Calculated properties

Calculations on P on S's site in Ca4HfZr3S12 [R3] with r2SCAN, against HSE06's band edges yield a donor CTL below the CB minimum of 1.54 eV.